First-principles data

When the bound H–vacancy pair, with the vacancy on the Os site, in OsAl [Pm-3m, cubic] (H coordination: 1 Os + 4 Al) is calculated with r²SCAN, the nearest H–Os separation is 1.67 Å, the nearest H–Al separation is 2.15 Å and the H offset from the closest perfect-lattice Os position (a vacancy) is 1.31 Å.
When H at a vacancy trap site in Os [P63/mmc, hexagonal] (H coordinated by 3 Os) is calculated with r²SCAN, the nearest H–Os separation is 1.87 Å and the H offset from the closest perfect-lattice Os position (a vacancy) is 1.19 Å.